Computed values

Calculations on NaAgCl2 in P4/mmm with PET-OMat-S (machine-learned potential) yield a mean atomic volume of 22 A^3/atom.

With PET-OMat-S (machine-learned potential), we obtain for MoTiN$_2$ in P-6m2 (uniaxial strain ε = +1.2% along [1-100]) a mean atomic volume of 10 A^3/atom.